DFT results

## Ca2Cl5Rb (Immm), under an applied pressure of 6 GPa
PET-MAD-S 1.6+D3(BJ) (machine-learned potential) results
mean atomic volume: 23.0 A^3/atom

## As2C2HfW3 (P3m1)
PBEsol results
mean atomic volume: 13.7 A^3/atom

## AgCd2Sc (Fm-3m), biaxial ε∥ = +1.6%, (111) plane
PBEsol results
mean atomic volume: 19.5 A^3/atom

## Hg4SSeTe2 (R3m)
Stillinger-Weber (force field) results
mean atomic volume: 29.9 A^3/atom